Zr solute at the Σ9(221)[1-10] STGB in bcc Mo (substituting for Mo 0.6 Å from the boundary plane, one solute atom per 0.89 nm²) was studied in r2SCAN (remark: this method missed its lab check), where its segregation energy from a substitutional site in bulk Mo (negative if bound) equals -0.21 eV.